| Formula | Space group | System | Theory | Result | measured |
|---|---|---|---|---|---|
| O$_{6}$Sb$_{2}$W | P2$_{1}$/c | - | DFT (r2SCAN) | energy of formation -1.8 eV/atom | - |
| O$_{7}$Sc$_{5}$ | C2/m | - | DFT (r2SCAN) | bulk modulus 193 GPa | - |
| ordered AlSb$_{0.5}$As$_{0.5}$(010) surface | Pmc2$_{1}$ | - | r2SCAN+rVV10 | surface energy 0.7 J/m2 | - |
| vysotskite (PdS) | P4$_{2}$/m | - | hybrid DFT (HSE06) | energy of formation -0.5 eV/atom | formation enthalpy = -75 kJ/mol |
| In3GaGe10N16 | P1 | - | DFT (r2SCAN) | shear modulus 88 GPa; Young's modulus 225 GPa | - |
| Ag$_{7}$Te$_{4}$ | P4$_{3}$32 | - | hybrid DFT (HSE06) | calculated band gap 0.0 eV | - |
| In31CmO48 | R-3 | - | hybrid DFT (HSE06) | calculated band gap 1.9 eV | - |
| Li$_{4}$O$_{5}$W | C2/c | - | DFT (r2SCAN) | volume 10 Å³/atom | - |
| cubic BaNbO$_{3}$(210) surface | - | - | DFT (r2SCAN) | surface energy 1.5 J/m2 | - |
| Cs2CuVTe4 | Fddd | - | r2SCAN+rVV10 | calculated band gap 0.5 eV | - |
| GeSc$_{3}$Te | P4/nmm | - | DFT (r2SCAN) | energy of formation -1.0 eV/atom | - |
| O$_{6}$PtV$_{2}$ | P-1 | - | DFT (r2SCAN) | net moment 0.0 μB/atom | - |
| Ta3NbSn | P4/nmm | - | DFT (r2SCAN) | shear modulus 58 GPa; Young's modulus 155 GPa | - |
| MgNi7Ti4O16 | R-3m | (11-26) surface | DFT (r2SCAN) | surface energy 1.7 J/m2 | - |
| Br$_{6}$PbPt | C2/c | - | r2SCAN+rVV10 | energy of formation -0.6 eV/atom | - |
| Mg$_{3}$O$_{4}$V | Cmmm | neutral vacant vanadium site, V-rich conditions | r2SCAN+U | defect formation energy 1.2 eV | - |